SOGGA predicts that the point defect Cl_F in cubic MgTl2MnF6 (space group Fm-3m) (on 1 of 18 sublattice sites) has a net spin magnetic moment per cell of 15 Bohr magnetons and a largest on-site spin moment of 4.563 Bohr magnetons. r2SCAN+rVV10 gives the point defect Cu_Pt in a sheet of PtPdTe3S (on 1 of 4 sublattice sites) a lattice constant a of 3.903 angstrom, a thickness excluding van der Waals radii of 7.936 angstrom, an average nearest-neighbor distance at the 6-coordinate dopant site of 2.682 angstrom and an areal strain based on area per atom of -0.822 %.